Simulation summary

crystal	symmetry	case	functional	remark	result
Mo4S5Te3	Pm	Sb substituting for Te (site 1 of 3), 1 in 6	LDA	-	theoretical gap between filled and empty levels 0.000 eV
Ga6P3As2Sb	No. 6	Va_As^0 defect (site 2 of 2), cell size N_atoms = 24	PBEsol	-	theoretical gap between filled and empty levels 0.000 eV
SnGe6Si	P3m1	As substituting for Ge (site 8 of 12), 1 in 36	HSE06	-	theoretical gap between filled and empty levels 0.000 eV
InGa3N2As2	R3m	Si substituting for N (next to 3 Ga and 1 In), 1 in 8	HSE06	-	theoretical gap between filled and empty levels 0.000 eV
MoWO6	No. 99	F_i^0 defect, cell size N_atoms = 32	HSEsol	-	theoretical gap between filled and empty levels 1.277 eV; net spin moment of the cell 1 μB; largest spin moment on one atom 0.744 μB
CaPbTi2O6	No. 38	Va_Ti^0 defect, cell size N_atoms = 30	BLYP	-	theoretical gap between filled and empty levels 0.865 eV
In2Ga2S3Se3	Cm	neutral S interstitial, 30-atom cell	r²SCAN+D3(BJ)	-	theoretical gap between filled and empty levels 0.000 eV
LaNi2O4	No. 15	-	r²SCAN50	-	theoretical gap between filled and empty levels 4.685 eV; largest spin moment on one atom 1.275 μB
antifluorite Mg2C	-	Sn_Mg defect, substitution level 1/32	MN15-L	-	theoretical gap between filled and empty levels 0.000 eV
CdZnS2	No. 115	Va_Cd^0 defect, cell size N_atoms = 32	PBEsol	-	theoretical gap between filled and empty levels 0.000 eV
GaAl2Sb3	No. 3	Ge_Al defect (site 1 of 3), substitution level 1/8	PBEsol	-	theoretical gap between filled and empty levels 0.000 eV
CdZn7S7Se	No. 156	Br_Se defect, substitution level 1/4	HSE06	-	theoretical gap between filled and empty levels 0.000 eV
Ga2SbBi	No. 115	Sn_Bi defect, substitution level 1/8	HSE06	-	theoretical gap between filled and empty levels 0.000 eV
SrAuBiSe3	No. 11	Va_Se^0 defect (next to 2 Bi, 2 Se and 3 Sr), cell size N_atoms = 24	HSE06	-	theoretical gap between filled and empty levels 0.000 eV
Al2NP	No. 8	Ge_P defect (site 1 of 2), substitution level 1/8	HSE06	-	theoretical gap between filled and empty levels 0.000 eV
orthorhombic CuGeO3	Pmma	Bi substituting for Ge, 25% Bi	HSE06+D3(BJ)	not the ground state	theoretical gap between filled and empty levels 0.590 eV; net spin moment of the cell 3.003 μB; largest spin moment on one atom 0.734 μB